We ran r2SCAN meta-GGA on an O atom (bonded to 2 In and 1 Zn at 1.93 to 2.12 Å) in am-InGaZnO4 (quenched, defect-free, sample ID 2) (remark: such values missed their lab check; a learned potential made the glass) and found that its quadrupole coupling C_Q of ¹⁷O is 5.15 MHz and its field-gradient asymmetry η is 0.26.